First-principles data

When Se (P3121) is measured, the band gap is 1.75 eV (hexagonal, approximate value, optical). DFT (LDA) predicts that Se (P3121) has a calculated maximum gap around the Fermi energy of 0.367 eV and a calculated energy separation between the highest filled and lowest empty states of 0.367 eV. HSE06@PBE gives trigonal MgZn5Se3Te3 (P3m1, trigonal) a calculated maximum gap around the Fermi energy of 1.477 eV and a calculated energy separation between the highest filled and lowest empty states of 1.477 eV. DFT (r2SCAN) gives a neutral N vacancy (site 1 of 2) in ZrTiN2O (Cc) (30-atom cell) a calculated maximum gap around the Fermi energy of 1.096 eV and a calculated energy separation between the highest filled and lowest empty states of 0.063 eV. DFT (LDA) gives monoclinic Na4AgCl5 (C2/m, monoclinic) a calculated maximum gap around the Fermi energy of 2.452 eV and a calculated energy separation between the highest filled and lowest empty states of 2.452 eV.